DFT results

HSE06 run on (11-20) HfTiAsP surface [P-3m1], film 7.2 angstroms in thickness finished: work function φ = 4.15 eV
PBEsol run on TiCuAl4 [I4/mmm], neutral aluminum-on-copper antisite, 24-atom host supercell, chemical potentials taken from the elemental phases finished: formation enthalpy = -0.59 eV
TASK run on Mn2CoAl [F-43m], cobalt-site rhenium, 1/8 substitution (remark: doubtful: the moment doesn't fit the electron count, so bands are partly filled on this k-mesh) finished: total spin moment per cell = 64.2 μB, largest on-site spin moment = 3.810 μB
r²SCAN+rVV10 run on CoSBr [C2/m], sheet, 2 layers finished: cleavage energy = 0.30 J/m²
RS-DDH run on InGaSe3 [C2/m], neutral selenium monovacancy (2-fold site), cell size N_atoms = 30 finished: theoretical largest gap near EF = 1.174 eV, theoretical ε(lowest unoccupied) − ε(highest occupied) = 1.174 eV
optB86b-vdW run on CaRuPtSi2 [I-4m2] finished: D(E) averaged from about 0.4 eV below to about 0.4 eV above EF = 0.351 states/eV per atom
r2SCAN run on Ti2FeIr2PdZn2 [P-4m2] finished: theoretical energy band gap = 0.00 eV
HSE06 run on (10-10) Au3Ag3Al2 surface [P-62m], film 18.8 angstroms in thickness finished: work function φ = 4.55 eV
PBEsol run on (311) Rh3Ga surface [Pm-3m], film 11.4 angstroms in thickness finished: D(E) averaged from about 0.2 eV below to about 0.2 eV above EF = 1.297 states/eV per atom
r2SCAN run on Pd14ZnAs [Amm2], palladium-site rhodium (site 1 of 7), 1/28 substitution finished: D(E) averaged from about 0.4 eV below to about 0.4 eV above EF = 1.086 states/eV per atom
PBEsol run on Ir3Rh, (0001) slab, about 11 Å thick, with cobalt in place of the outermost iridium finished: D(E) averaged from about 0.2 eV below to about 0.2 eV above EF = 1.395 states/eV per atom, near-EF spin polarization = -18.95 %, largest on-site spin moment = 1.862 μB
r²SCAN+D3(BJ) run on Hf3TaSe8 [P-3m1], neutral tantalum self-interstitial, 36-atom host supercell, chemical potentials taken from the elemental phases finished: formation enthalpy = 1.19 eV
mBJ run on LaSc3Al4O12 [Im-3m] finished: harmonic mean of the directional hole effective masses = 0.807 mₑ
r²SCAN+rVV10 run on NbMo3Se4Te4 [P3m1], molybdenum-site chromium (next to 6 Se), 1/9 substitution finished: largest on-site spin moment = 2.354 μB
HSE06 run on Ti3Nb3Ge2Si [P31m] finished: D(E) averaged from about 0.4 eV below to about 0.4 eV above EF = 0.542 states/eV per atom
r2SCAN run on ZnCdAs8 [P-1] finished: calculated density = 5.542 g cm⁻³, average nearest-neighbour interatomic distance = 2.478 Å, unit-cell edge length a = 5.395 Å, lattice constant b = 5.475 Å, unit-cell parameter c = 7.990 Å, Cd–neighbour distance averaged over the 6 closest atoms = 2.854 Å
PBEsol run on Pt7Ni4 [P-1] finished: polycrystalline longitudinal elastic wave velocity vl = 4.577 km/s, polycrystalline transverse sound velocity = 2.215 km/s, Debye temperature from elastic wave velocities = 310.9 K
HSE06 run on (110) CrIrAl2 surface [Fm-3m], film 4.2 angstroms in thickness finished: work function φ = 4.72 eV
PET-MAD-S 1.6 (machine-learned potential) run on Fr9Bi2Sb [Immm] (remark: doubtful: it relaxed to a cell whose proportions differ from the given one's by over 8%) finished: ΔEf = -0.28 eV/atom
PBEsol run on KFeAgF6 [C2], neutral fluorine monovacancy (site 3 of 3), cell size N_atoms = 27 finished: total spin moment per cell = 13 μB, largest on-site spin moment = 3.757 μB
r²SCAN+rVV10 run on Ta5VSn2 [P-4m2], vanadium-site manganese, 1/4 substitution (remark: doubtful: the cells may be in different spin or electronic states, so their differences needn't come from the stated change) finished: substitution energy = -0.01 eV
BEEF-vdW run on TiMnRhGe [F-43m], (110) surface, 10.5 Å film finished: largest on-site spin moment = 2.835 μB
HSE06 run on (11-20) Hf2GeN surface [P6_3/mmc], film 6.4 angstroms in thickness finished: work function φ = 3.87 eV
BEEF-vdW run on Mg4AlGa3Te4Se6 [Cm] finished: ΔH_mix relative to Mg2Ga2Te2Se3 (P-3m1) and Mg2Al2Te2Se3 (P-3m1) = -0.329 meV/atom